Calculated properties

Calculations on Pd_Si in CoSi2 (Fm-3m, cubic) with DFT-r2SCAN (remark: not checked against measurements) yield a defect formation energy of dissolved Pd, chemical potentials fixed by bulk Pd and bulk Si of 1.35 eV. With RPBE on r2SCAN geometries, we obtain for Pd_N in Mo2N (I4_1/amd, tetragonal) (remark: not checked against measurements; the host's order may not be its lowest; the perfect host can distort, which makes this less sure) an E_sol(Pd) vs. bulk Pd and N2 of 5.22 eV. With RPBE on r2SCAN geometries, we obtain for Os_V in VN (P-6m2, hexagonal) (Δμ_i ≤ 0 and vacancy E_f ≥ 0 as the only bounds on the rich limits, no limits from other compounds) (remark: not checked against measurements) a heat of solution of bulk osmium at the V-rich limit of 3.63 eV and a heat of solution of bulk osmium at the N-rich limit of 1.68 eV. With DFT-r2SCAN, we obtain for Be_P in MoP (P-6m2, hexagonal) (Δμ_i ≤ 0 and vacancy E_f ≥ 0 as the only bounds on the rich limits, no limits from other compounds) (remark: not checked against measurements) a heat of solution of bulk beryllium at the Mo-rich limit of 0.26 eV and a heat of solution of bulk beryllium at the P-rich limit of 1.68 eV. Calculations on Cd_Rh in RhAl (Pm-3m, cubic) with PBEsol on r2SCAN geometries (remark: not checked against measurements; may not be converged with the cell's size) yield a defect formation energy of dissolved Cd, chemical potentials fixed by bulk Cd and bulk Rh of 3.66 eV. Calculations on Ar at a vacancy trap on the N sublattice of MoN (Pnma, orthorhombic) (Ar coordinated by 6 Mo and 8 N, vacancy formation energy included, Ar referenced to Ar gas and removed N to elemental N) with DFT-r2SCAN (remark: not checked against measurements; the defect's cell may have distorted, which slightly raises its energy) yield a dissolution energy neglecting zero-point vibrations of 10.74 eV and a dissolution energy including zero-point vibrational energy of 10.79 eV. Calculations on K_Si in TiSi (Pnma, orthorhombic) (Δμ_i ≤ 0 and vacancy E_f ≥ 0 as the only bounds on the rich limits, no limits from other compounds) with optB86b-vdW on r2SCAN geometries (remark: not checked against measurements) yield a heat of solution of bulk potassium at the Ti-rich limit of 4.95 eV and a heat of solution of bulk potassium at the Si-rich limit of 6.50 eV. With PBEsol on rescaled r2SCAN geometries, we obtain for C_i in RhSi (Pnma, orthorhombic) (lowest-energy site, diamond reference for C) (remark: not checked against measurements) a dissolution energy neglecting zero-point vibrations of 3.33 eV. Calculations on interstitial Nb in TiTaN2 (I41/amd) (an ordered alloy) with DFT-r2SCAN (remark: not checked against measurements; it pushes an atom of Ti off its site) yield an E_sol(Nb) vs. bulk Nb of 7.95 eV. With DFT-r2SCAN, we obtain for interstitial N in Ni3Al (Pm-3m) (most stable site, N next to 6 Ni, N taken from N2 gas) (remark: not checked against measurements; run without spin, though r2SCAN would give the crystal moments) a dissolution energy neglecting zero-point vibrations of -0.27 eV and a dissolution energy including zero-point vibrational energy of -0.23 eV.